Simulation summary

| formula | space group | system | method | remark | formation energy [eV] |
|---|---|---|---|---|---|
| Ti2GeSiO8 | C2 | neutral O vacancy (site 1 of 4), 24-atom cell, from the pure elements | MACE-MPA-0 (machine-learned potential) | - | 4.2 |
| In2PSb | P-4m2, no. 115 | neutral antisite P on the In sublattice (next to 4 P), 32-atom cell, from the pure elements | PBE | doubtful: it includes the strain energy of another functional's geometry | 1.7 |
| MgKP | P4/nmm, no. 129 | neutral P self-interstitial, 24-atom cell, from the pure elements | LDA | doubtful: it includes the strain energy of another functional's geometry | 1.6 |
| Al5Ag3 | Amm2, no. 38 | neutral Al monovacancy (site 1 of 4), 32-atom cell, Al-rich | MACE-MPA-0 (machine-learned potential) | - | 0.4 |
| ZrHfYLi | P3m1, no. 156 | neutral Li self-interstitial, 36-atom cell, from the pure elements | PBEsol | doubtful: the cells may differ in a second way, such as a distortion that only some of them made, so their differences needn't come from the stated change | -0.2 |
| GeSb2Te4 | - | neutral antisite Te on the Sb sublattice (site 2 of 2) in a sheet, 28-atom cell, from the pure elements | r²SCAN | doubtful: it includes the strain energy of another functional's geometry | 1.0 |
| B1 RbCl | - | neutral Cl monovacancy, 32-atom cell, Rb-rich | PBEsol | doubtful | 0.4 |
| Sc3AlN4 | C2/m | neutral Al vacancy, 32-atom cell, from the pure elements | PBE | - | 7.3 |